Relaxed structures from a DFT study of HNMe2 adsorbed on β-Si3N4(0001) with 6.0 Cl and 6.0 NH per nm²

They can include metastable forms and reference structures, such as a clean host or a free molecule. Learned potentials proposed many of the starting structures, and made any amorphous part.

A slab (C2Cl9H34N61Si45), relaxed in r2SCAN+rVV10 with the first 60 atoms held:
151
Lattice="13.1581 0 0 -6.5791 11.3953 0 0 0 30" pbc="T T F"
H 10.907 0.976 5
H 6.859 1.361 5
H 1.971 1.461 5
H 4.328 4.775 5
H 0.28 5.159 5
H 8.55 5.26 5
H -2.251 8.573 5
H 6.859 8.957 5
H 1.971 9.058 5
H 4.546 1.866 5.36
H -0.657 2.727 5.36
H 9.268 3.005 5.359
H -2.033 5.664 5.36
H 5.922 6.525 5.36
H 2.689 6.803 5.359
H 4.546 9.463 5.36
H -0.657 10.323 5.36
H -3.89 10.602 5.359
N 8.772 0 6.197
Si 10.487 0.212 6.197
Si 7.731 1.379 6.197
Si 1.52 2.207 6.197
N -0.203 2.392 6.197
N 4.609 2.426 6.197
N 8.752 2.779 6.197
N 2.193 3.798 6.197
Si 3.908 4.011 6.197
Si 1.152 5.177 6.197
Si 8.099 6.006 6.197
N -1.97 6.225 6.197
N 6.376 6.191 6.197
N 2.173 6.577 6.197
N -4.386 7.597 6.197
Si -2.672 7.809 6.197
Si 7.731 8.975 6.197
Si 1.52 9.804 6.197
N -0.203 9.989 6.197
N 4.609 10.023 6.197
N -4.406 10.375 6.197
N 4.386 0 7.649
N 10.985 1.02 7.649
N 1.97 1.372 7.649
N 6.782 1.406 7.649
Si 5.059 1.591 7.649
Si -1.152 2.42 7.649
Si 9.251 3.586 7.649
N -2.193 3.799 7.649
N 4.406 4.818 7.649
N 0.203 5.205 7.649
N 8.549 5.171 7.649
Si -1.52 5.389 7.649
Si 5.427 6.218 7.649
Si 2.672 7.384 7.649
N 4.386 7.597 7.649
N -2.173 8.617 7.649
N 1.97 8.969 7.649
N 6.782 9.003 7.649
Si 5.059 9.188 7.649
Si -1.152 10.017 7.649
Si -3.908 11.183 7.649
N 8.772 0.001 9.106
Si 10.489 0.206 9.098
Si 7.736 1.385 9.099
Si 1.512 2.209 9.098
N -0.215 2.388 9.098
N 4.618 2.418 9.099
N 8.755 2.79 9.098
N 2.193 3.798 9.105
Si 3.909 4.003 9.098
Si 1.156 5.182 9.098
Si 8.091 6.007 9.098
N -1.961 6.217 9.098
N 6.364 6.187 9.096
N 2.175 6.588 9.097
N -4.386 7.597 9.105
Si -2.669 7.802 9.099
Si 7.736 8.981 9.098
Si 1.512 9.807 9.098
N -0.215 9.986 9.098
N 4.617 10.016 9.096
N -4.403 10.387 9.098
N 4.389 4.823 10.55
N 6.786 8.988 10.549
N 4.386 0 10.649
N 10.971 1.023 10.551
N 1.98 1.383 10.552
N 6.789 1.392 10.554
Si 5.072 1.587 10.559
Si -1.161 2.413 10.557
Si 9.249 3.598 10.559
N -2.193 3.799 10.644
N 0.207 5.19 10.551
N 8.558 5.182 10.551
Si -1.51 5.385 10.559
Si 5.416 6.212 10.554
Si 2.669 7.396 10.555
N 4.384 7.597 10.641
N -2.187 8.618 10.554
N 1.981 8.981 10.551
Si 5.069 9.182 10.554
Si -1.16 10.008 10.559
Si -3.91 11.194 10.558
N -0.144 2.399 11.923
N 4.58 2.479 11.924
N 8.732 2.725 11.927
N 6.431 6.199 11.918
N -2.004 6.271 11.927
N 2.146 6.524 11.92
N -0.142 9.99 11.924
N 4.575 10.07 11.919
N -4.437 10.323 11.923
Si 10.468 0.215 11.991
Si 7.741 1.36 11.995
Si 1.534 2.225 11.993
Si 3.887 4.018 11.992
Si 1.159 5.156 11.991
Si 8.109 6.022 11.993
Si -2.694 7.811 11.994
Si 7.735 8.953 11.991
Si 1.537 9.82 11.993
N 8.774 0 12.063
N 2.195 3.799 12.06
N -4.388 7.597 12.058
H 4.579 1.952 12.787
H -0.6 2.688 12.78
H 9.197 2.987 12.789
H -2.037 5.73 12.783
H 5.974 6.458 12.782
H 2.604 6.787 12.783
H 4.578 9.543 12.783
H -0.599 10.256 12.787
H -3.976 10.582 12.785
Cl 10.985 1.082 13.792
Cl 2.044 1.35 13.798
Cl 6.73 1.357 13.802
Cl 4.39 4.896 13.797
Cl 8.613 5.149 13.785
Cl 0.148 5.152 13.792
Cl -2.192 8.689 13.801
Cl 2.046 8.944 13.798
Cl 6.723 8.95 13.797
N 10.735 3.871 15.928
H -1.565 3.341 16.025
H 9.567 2.135 16.069
H -1.392 5.686 16.143
H 8.699 3.648 16.329
H -3.139 5.784 16.354
C 9.638 3.123 16.523
C -2.258 5.172 16.56
H 9.73 3.002 17.615
H -2.139 5.116 17.654

A slab (C2Cl9H34N61Si45), relaxed in r2SCAN+rVV10 with the first 60 atoms held:
151
Lattice="13.1581 0 0 -6.5791 11.3953 0 0 0 30" pbc="T T F"
H 10.907 0.976 5
H 6.859 1.361 5
H 1.971 1.461 5
H 4.328 4.775 5
H 0.28 5.159 5
H 8.55 5.26 5
H -2.251 8.573 5
H 6.859 8.957 5
H 1.971 9.058 5
H 4.546 1.866 5.36
H -0.657 2.727 5.36
H 9.268 3.005 5.359
H -2.033 5.664 5.36
H 5.922 6.525 5.36
H 2.689 6.803 5.359
H 4.546 9.463 5.36
H -0.657 10.323 5.36
H -3.89 10.602 5.359
N 8.772 0 6.197
Si 10.487 0.212 6.197
Si 7.731 1.379 6.197
Si 1.52 2.207 6.197
N -0.203 2.392 6.197
N 4.609 2.426 6.197
N 8.752 2.779 6.197
N 2.193 3.798 6.197
Si 3.908 4.011 6.197
Si 1.152 5.177 6.197
Si 8.099 6.006 6.197
N -1.97 6.225 6.197
N 6.376 6.191 6.197
N 2.173 6.577 6.197
N -4.386 7.597 6.197
Si -2.672 7.809 6.197
Si 7.731 8.975 6.197
Si 1.52 9.804 6.197
N -0.203 9.989 6.197
N 4.609 10.023 6.197
N -4.406 10.375 6.197
N 4.386 0 7.649
N 10.985 1.02 7.649
N 1.97 1.372 7.649
N 6.782 1.406 7.649
Si 5.059 1.591 7.649
Si -1.152 2.42 7.649
Si 9.251 3.586 7.649
N -2.193 3.799 7.649
N 4.406 4.818 7.649
N 0.203 5.205 7.649
N 8.549 5.171 7.649
Si -1.52 5.389 7.649
Si 5.427 6.218 7.649
Si 2.672 7.384 7.649
N 4.386 7.597 7.649
N -2.173 8.617 7.649
N 1.97 8.969 7.649
N 6.782 9.003 7.649
Si 5.059 9.188 7.649
Si -1.152 10.017 7.649
Si -3.908 11.183 7.649
N 8.772 0 9.104
Si 10.488 0.205 9.098
Si 7.735 1.384 9.099
Si 1.513 2.209 9.098
N -0.214 2.39 9.095
N 4.618 2.417 9.102
N 8.754 2.79 9.096
N 2.193 3.798 9.106
Si 3.91 4.002 9.1
Si 1.157 5.182 9.098
Si 8.091 6.008 9.098
N -1.961 6.218 9.097
N 6.364 6.186 9.098
N 2.177 6.587 9.097
N -4.386 7.597 9.105
Si -2.669 7.803 9.098
Si 7.737 8.981 9.098
Si 1.513 9.806 9.098
N -0.214 9.985 9.098
N 4.618 10.015 9.098
N -4.403 10.387 9.098
N 10.971 1.025 10.548
N 1.983 8.978 10.55
N 4.387 0 10.649
N 1.98 1.382 10.551
N 6.788 1.39 10.552
Si 5.071 1.588 10.567
Si -1.163 2.417 10.552
Si 9.249 3.598 10.554
N -2.194 3.802 10.64
N 4.388 4.822 10.554
N 0.207 5.189 10.55
N 8.561 5.182 10.551
Si -1.509 5.388 10.556
Si 5.418 6.209 10.558
Si 2.67 7.394 10.557
N 4.386 7.595 10.648
N -2.188 8.622 10.551
N 6.787 8.985 10.551
Si 5.071 9.183 10.557
Si -1.159 10.01 10.558
Si -3.908 11.194 10.557
N -0.148 2.405 11.915
N 4.576 2.475 11.937
N 8.731 2.723 11.918
N 6.437 6.19 11.923
N -2 6.278 11.923
N 2.142 6.522 11.922
N -0.139 9.989 11.922
N 4.586 10.076 11.922
N -4.432 10.319 11.921
Si 10.47 0.219 11.989
Si 7.744 1.354 11.992
Si 1.528 2.222 11.99
Si 3.885 4.013 11.996
Si 1.156 5.153 11.992
Si 8.116 6.02 11.993
Si -2.692 7.817 11.993
Si 7.737 8.952 11.992
Si 1.54 9.819 11.991
N 2.192 3.795 12.065
N -4.385 7.595 12.063
N 2.201 11.391 12.053
H 4.609 1.974 12.819
H -0.606 2.659 12.78
H 9.185 2.989 12.782
H -2.004 5.748 12.785
H 5.98 6.457 12.786
H 2.605 6.782 12.783
H 4.582 9.549 12.786
H -0.591 10.278 12.781
H -3.964 10.575 12.781
Cl 10.971 1.097 13.795
Cl 1.988 1.33 13.792
Cl 6.733 1.354 13.78
Cl 4.38 4.91 13.797
Cl 8.623 5.143 13.798
Cl 0.145 5.151 13.799
Cl -2.191 8.7 13.797
Cl 2.052 8.945 13.796
Cl 6.727 8.948 13.799
H -3.021 11.384 15.836
N 4.492 1.863 15.926
H 3.598 2.338 15.923
H 5.522 3.636 16.34
H -1.312 11.355 16.278
C 4.328 0.504 16.413
H 6.43 2.154 16.638
C 5.444 2.618 16.723
H 4.06 0.443 17.48
H 5.19 2.66 17.794

A slab (C2Cl9H34N61Si45), relaxed in r2SCAN+rVV10 with the first 60 atoms held:
151
Lattice="13.1581 0 0 -6.5791 11.3953 0 0 0 30" pbc="T T F"
H 10.907 0.976 5
H 6.859 1.361 5
H 1.971 1.461 5
H 4.328 4.775 5
H 0.28 5.159 5
H 8.55 5.26 5
H -2.251 8.573 5
H 6.859 8.957 5
H 1.971 9.058 5
H 4.546 1.866 5.36
H -0.657 2.727 5.36
H 9.268 3.005 5.359
H -2.033 5.664 5.36
H 5.922 6.525 5.36
H 2.689 6.803 5.359
H 4.546 9.463 5.36
H -0.657 10.323 5.36
H -3.89 10.602 5.359
N 8.772 0 6.197
Si 10.487 0.212 6.197
Si 7.731 1.379 6.197
Si 1.52 2.207 6.197
N -0.203 2.392 6.197
N 4.609 2.426 6.197
N 8.752 2.779 6.197
N 2.193 3.798 6.197
Si 3.908 4.011 6.197
Si 1.152 5.177 6.197
Si 8.099 6.006 6.197
N -1.97 6.225 6.197
N 6.376 6.191 6.197
N 2.173 6.577 6.197
N -4.386 7.597 6.197
Si -2.672 7.809 6.197
Si 7.731 8.975 6.197
Si 1.52 9.804 6.197
N -0.203 9.989 6.197
N 4.609 10.023 6.197
N -4.406 10.375 6.197
N 4.386 0 7.649
N 10.985 1.02 7.649
N 1.97 1.372 7.649
N 6.782 1.406 7.649
Si 5.059 1.591 7.649
Si -1.152 2.42 7.649
Si 9.251 3.586 7.649
N -2.193 3.799 7.649
N 4.406 4.818 7.649
N 0.203 5.205 7.649
N 8.549 5.171 7.649
Si -1.52 5.389 7.649
Si 5.427 6.218 7.649
Si 2.672 7.384 7.649
N 4.386 7.597 7.649
N -2.173 8.617 7.649
N 1.97 8.969 7.649
N 6.782 9.003 7.649
Si 5.059 9.188 7.649
Si -1.152 10.017 7.649
Si -3.908 11.183 7.649
N 8.772 0 9.104
Si 10.488 0.205 9.098
Si 7.735 1.384 9.099
Si 1.513 2.209 9.098
N -0.214 2.39 9.095
N 4.618 2.417 9.103
N 8.754 2.79 9.096
N 2.193 3.798 9.106
Si 3.911 4.002 9.1
Si 1.157 5.182 9.098
Si 8.091 6.008 9.098
N -1.961 6.218 9.097
N 6.364 6.186 9.098
N 2.177 6.587 9.097
N -4.386 7.597 9.105
Si -2.669 7.803 9.098
Si 7.737 8.981 9.098
Si 1.513 9.806 9.098
N -0.214 9.985 9.098
N 4.618 10.015 9.098
N -4.403 10.387 9.098
N 10.971 1.025 10.548
N 1.983 8.979 10.55
N 4.387 0 10.649
N 1.98 1.382 10.551
N 6.788 1.39 10.552
Si 5.071 1.588 10.568
Si -1.163 2.417 10.552
Si 9.249 3.598 10.554
N -2.194 3.802 10.64
N 4.388 4.822 10.553
N 0.207 5.189 10.55
N 8.561 5.182 10.55
Si -1.509 5.388 10.556
Si 5.418 6.209 10.558
Si 2.67 7.394 10.557
N 4.386 7.596 10.648
N -2.188 8.622 10.551
N 6.787 8.985 10.551
Si 5.071 9.183 10.557
Si -1.159 10.01 10.558
Si -3.908 11.194 10.557
N -0.148 2.405 11.915
N 4.576 2.476 11.937
N 8.732 2.723 11.918
N 6.438 6.191 11.922
N -2 6.278 11.923
N 2.141 6.522 11.921
N -0.139 9.99 11.923
N 4.586 10.077 11.922
N -4.432 10.318 11.921
Si 10.47 0.219 11.99
Si 7.744 1.355 11.992
Si 1.528 2.223 11.989
Si 3.885 4.015 11.996
Si 1.156 5.153 11.992
Si 8.116 6.02 11.993
Si -2.692 7.817 11.993
Si 7.737 8.951 11.992
Si 1.54 9.819 11.991
N 2.191 3.796 12.065
N -4.385 7.595 12.063
N 2.201 11.392 12.054
H 4.609 1.976 12.82
H -0.606 2.659 12.78
H 9.185 2.989 12.782
H -2.005 5.747 12.785
H 5.98 6.455 12.786
H 2.606 6.78 12.783
H 4.582 9.549 12.786
H -0.59 10.279 12.781
H -3.964 10.574 12.781
Cl 10.972 1.098 13.795
Cl 1.989 1.331 13.791
Cl 6.734 1.358 13.781
Cl 4.379 4.913 13.796
Cl 8.621 5.142 13.798
Cl 0.145 5.151 13.799
Cl -2.189 8.699 13.796
Cl 2.053 8.945 13.795
Cl 6.727 8.947 13.799
H 3.559 0.048 15.842
N 4.486 1.926 15.921
H 3.59 2.399 15.921
H 5.269 0.028 16.279
H 5.514 3.703 16.327
C 4.328 0.569 16.415
H 6.425 2.223 16.627
C 5.439 2.686 16.713
H 4.063 0.511 17.483
H 5.186 2.732 17.785

A slab (C2Cl9H34N61Si45), relaxed in r2SCAN+rVV10 with the first 60 atoms held:
151
Lattice="13.1581 0 0 -6.5791 11.3953 0 0 0 30" pbc="T T F"
H 10.907 0.976 5
H 6.859 1.361 5
H 1.971 1.461 5
H 4.328 4.775 5
H 0.28 5.159 5
H 8.55 5.26 5
H -2.251 8.573 5
H 6.859 8.957 5
H 1.971 9.058 5
H 4.546 1.866 5.36
H -0.657 2.727 5.36
H 9.268 3.005 5.359
H -2.033 5.664 5.36
H 5.922 6.525 5.36
H 2.689 6.803 5.359
H 4.546 9.463 5.36
H -0.657 10.323 5.36
H -3.89 10.602 5.359
N 8.772 0 6.197
Si 10.487 0.212 6.197
Si 7.731 1.379 6.197
Si 1.52 2.207 6.197
N -0.203 2.392 6.197
N 4.609 2.426 6.197
N 8.752 2.779 6.197
N 2.193 3.798 6.197
Si 3.908 4.011 6.197
Si 1.152 5.177 6.197
Si 8.099 6.006 6.197
N -1.97 6.225 6.197
N 6.376 6.191 6.197
N 2.173 6.577 6.197
N -4.386 7.597 6.197
Si -2.672 7.809 6.197
Si 7.731 8.975 6.197
Si 1.52 9.804 6.197
N -0.203 9.989 6.197
N 4.609 10.023 6.197
N -4.406 10.375 6.197
N 4.386 0 7.649
N 10.985 1.02 7.649
N 1.97 1.372 7.649
N 6.782 1.406 7.649
Si 5.059 1.591 7.649
Si -1.152 2.42 7.649
Si 9.251 3.586 7.649
N -2.193 3.799 7.649
N 4.406 4.818 7.649
N 0.203 5.205 7.649
N 8.549 5.171 7.649
Si -1.52 5.389 7.649
Si 5.427 6.218 7.649
Si 2.672 7.384 7.649
N 4.386 7.597 7.649
N -2.173 8.617 7.649
N 1.97 8.969 7.649
N 6.782 9.003 7.649
Si 5.059 9.188 7.649
Si -1.152 10.017 7.649
Si -3.908 11.183 7.649
N 8.772 0 9.105
Si 10.489 0.205 9.098
Si 7.735 1.384 9.098
Si 1.513 2.209 9.098
N -0.214 2.39 9.096
N 4.619 2.417 9.102
N 8.754 2.79 9.097
N 2.193 3.798 9.105
Si 3.91 4.003 9.1
Si 1.157 5.182 9.098
Si 8.091 6.008 9.098
N -1.961 6.218 9.097
N 6.364 6.186 9.098
N 2.176 6.588 9.097
N -4.386 7.597 9.105
Si -2.669 7.803 9.098
Si 7.736 8.981 9.098
Si 1.513 9.806 9.098
N -0.214 9.986 9.098
N 4.618 10.015 9.098
N -4.403 10.387 9.097
N 10.97 1.026 10.549
N 1.981 1.383 10.55
N 8.562 5.183 10.55
N 1.983 8.979 10.55
N 4.387 0.001 10.649
N 6.787 1.391 10.552
Si 5.07 1.589 10.567
Si -1.162 2.417 10.553
Si 9.25 3.598 10.554
N -2.194 3.802 10.642
N 4.39 4.821 10.553
N 0.207 5.189 10.551
Si -1.508 5.388 10.557
Si 5.419 6.209 10.558
Si 2.669 7.394 10.557
N 4.386 7.595 10.648
N -2.188 8.623 10.551
N 6.787 8.984 10.55
Si 5.07 9.182 10.557
Si -1.159 10.012 10.557
Si -3.909 11.194 10.557
N -0.146 2.403 11.916
N 4.58 2.478 11.937
N 8.729 2.725 11.919
N 6.44 6.193 11.921
N -1.999 6.28 11.923
N 2.14 6.523 11.922
N -0.14 9.991 11.922
N 4.583 10.076 11.922
N -4.432 10.317 11.919
Si 10.47 0.219 11.99
Si 7.744 1.356 11.989
Si 1.531 2.22 11.993
Si 3.886 4.016 11.996
Si 1.157 5.152 11.993
Si 8.118 6.021 11.991
Si -2.692 7.819 11.993
Si 7.737 8.952 11.991
Si 1.539 9.819 11.991
N 2.193 3.795 12.064
N -4.384 7.596 12.062
N 2.199 11.393 12.056
H 4.572 1.964 12.812
H -0.603 2.659 12.782
H 9.189 2.986 12.781
H -1.998 5.752 12.786
H 5.982 6.456 12.784
H 2.607 6.779 12.783
H 4.582 9.549 12.786
H -0.595 10.267 12.783
H -3.979 10.586 12.783
Cl 10.971 1.097 13.796
Cl 2.013 1.329 13.784
Cl 6.737 1.352 13.789
Cl 4.386 4.925 13.787
Cl 0.145 5.149 13.799
Cl 8.627 5.144 13.796
Cl -2.191 8.702 13.797
Cl 2.048 8.947 13.797
Cl 6.727 8.949 13.798
H 5.209 0.067 15.942
N 4.386 1.994 15.995
H 5.303 2.411 16.102
H 3.466 0.136 16.218
H 3.441 3.821 16.381
C 4.419 0.616 16.457
H 2.408 2.399 16.518
C 3.409 2.786 16.724
H 4.576 0.515 17.543
H 3.555 2.77 17.816

A slab (C2Cl9H34N61Si45), relaxed in r2SCAN+rVV10 with the first 60 atoms held:
151
Lattice="13.1581 0 0 -6.5791 11.3953 0 0 0 30" pbc="T T F"
H 10.907 0.976 5
H 6.859 1.361 5
H 1.971 1.461 5
H 4.328 4.775 5
H 0.28 5.159 5
H 8.55 5.26 5
H -2.251 8.573 5
H 6.859 8.957 5
H 1.971 9.058 5
H 4.546 1.866 5.36
H -0.657 2.727 5.36
H 9.268 3.005 5.359
H -2.033 5.664 5.36
H 5.922 6.525 5.36
H 2.689 6.803 5.359
H 4.546 9.463 5.36
H -0.657 10.323 5.36
H -3.89 10.602 5.359
N 8.772 0 6.197
Si 10.487 0.212 6.197
Si 7.731 1.379 6.197
Si 1.52 2.207 6.197
N -0.203 2.392 6.197
N 4.609 2.426 6.197
N 8.752 2.779 6.197
N 2.193 3.798 6.197
Si 3.908 4.011 6.197
Si 1.152 5.177 6.197
Si 8.099 6.006 6.197
N -1.97 6.225 6.197
N 6.376 6.191 6.197
N 2.173 6.577 6.197
N -4.386 7.597 6.197
Si -2.672 7.809 6.197
Si 7.731 8.975 6.197
Si 1.52 9.804 6.197
N -0.203 9.989 6.197
N 4.609 10.023 6.197
N -4.406 10.375 6.197
N 4.386 0 7.649
N 10.985 1.02 7.649
N 1.97 1.372 7.649
N 6.782 1.406 7.649
Si 5.059 1.591 7.649
Si -1.152 2.42 7.649
Si 9.251 3.586 7.649
N -2.193 3.799 7.649
N 4.406 4.818 7.649
N 0.203 5.205 7.649
N 8.549 5.171 7.649
Si -1.52 5.389 7.649
Si 5.427 6.218 7.649
Si 2.672 7.384 7.649
N 4.386 7.597 7.649
N -2.173 8.617 7.649
N 1.97 8.969 7.649
N 6.782 9.003 7.649
Si 5.059 9.188 7.649
Si -1.152 10.017 7.649
Si -3.908 11.183 7.649
Si 10.494 0.197 9.102
Si 7.744 1.381 9.092
Si 1.507 2.217 9.094
N -0.22 2.395 9.101
N 4.625 2.429 9.094
N 8.755 2.792 9.102
N 2.195 3.804 9.115
Si 3.914 4.009 9.105
Si 1.157 5.189 9.098
Si 8.085 6.005 9.101
N -1.966 6.213 9.095
N 6.359 6.177 9.105
N 2.183 6.585 9.102
N 8.766 7.595 9.104
Si -2.675 7.799 9.092
Si 7.732 8.983 9.105
Si 1.517 9.799 9.103
N -0.208 9.986 9.084
N 4.621 10.009 9.104
N -4.409 10.389 9.087
N 2.197 11.391 9.102
N 1.977 1.395 10.546
N 6.796 1.395 10.544
Si 5.085 1.586 10.539
N -2.192 8.628 10.532
Si -1.173 10.019 10.522
Si -3.892 11.214 10.522
N 4.392 0.017 10.586
N 10.98 1.001 10.565
Si -1.176 2.407 10.559
Si 9.229 3.599 10.572
N 4.408 4.799 10.585
N 0.209 5.195 10.554
N 8.533 5.183 10.565
Si -1.515 5.386 10.556
Si 5.425 6.206 10.578
Si 2.678 7.391 10.568
N 4.394 7.587 10.625
N 1.969 8.966 10.561
N 6.797 9.011 10.57
Si 5.076 9.175 10.57
N 10.95 3.797 10.658
N -0.156 2.401 11.921
N 4.579 2.44 11.929
N 8.687 2.725 11.942
N -2.011 6.295 11.902
N 2.186 6.51 11.948
N -0.171 10.034 11.876
N -4.347 10.332 11.88
Si 10.479 0.172 12.004
Si 7.746 1.317 11.981
Si 1.515 2.216 11.988
Si 3.88 3.973 12.007
Si 1.159 5.169 11.994
Si 8.11 6.056 11.999
N 6.418 6.207 11.976
Si -2.7 7.836 11.978
Si 7.768 9.018 12.009
Si 1.495 9.811 12
N 4.574 10.023 11.957
N 2.208 11.369 12.035
N 2.185 3.792 12.102
N -4.395 7.625 12.054
H -3.913 10.615 12.747
H 4.539 1.861 12.758
H -0.616 2.653 12.786
H 9.205 2.937 12.786
H -2.054 5.763 12.76
H 5.982 6.709 12.764
H 2.649 6.826 12.806
H 4.515 9.44 12.795
H -0.641 10.21 12.753
H 6.373 4.012 13.318
N 4.361 4.624 13.649
H 4.392 5.711 13.665
Cl 10.958 1.089 13.797
Cl 6.734 1.173 13.788
Cl 1.982 1.287 13.781
Cl 0.074 5.167 13.763
Cl 8.782 5.192 13.772
Cl -2.176 8.697 13.785
Cl 1.761 8.994 13.842
Cl 6.934 9.227 13.851
C 5.706 4.219 14.143
Cl 4.43 7.389 14.297
H 2.44 4.839 14.552
H 6.093 5.04 14.746
H 5.601 3.327 14.752
C 3.394 4.372 14.762
H 3.261 3.303 14.903
H 3.819 4.83 15.654
